Calculated properties

NaInPaCl6 (P-31c) by r²SCAN+rVV10 -> fully spin-polarised energy range at the top of the valence band 1.33 eV, energy separation between the spin-up and spin-down conduction band minima 0.35 eV
Y5NiSb2 (Pnma, No. 62) by r²SCAN+rVV10 -> spin contribution to the total magnetic moment with SOC 1.12 μB per formula unit